SnGeN2 (space group Ima2) / PBEsol / a-axis lattice constant: 5.627 Å / b lattice parameter: 7.692 Å / lattice constant c: 5.089 Å / crystallographic density D_x: 6.614 g/cc / mean nearest-neighbour distance: 1.955 Å